1. near-interfacial H_i defect in an a-HfO2/a-InGa3Zn2O8 stack, 3.8 Å inside a-HfO2 from interface 2, coordinated by 1 O (q = +1) or 3 Hf (q = -1): r2SCAN (remark: one site in one model; shallow levels aren't counted) charge state stable throughout the band gap of amorphous InGa3Zn2O8 1 e
2. O vacancy with added H near the amorphous Al2O3/amorphous InGa3Zn2O8 interface, in the amorphous Al2O3, 2.0 Å away from interface 1: r2SCAN (remark: one site in one model; shallow levels aren't counted; the passivant doesn't stay bonded at the defect; includes a wider rearrangement of the stack) charge state stable throughout the band gap of amorphous InGa3Zn2O8 3 e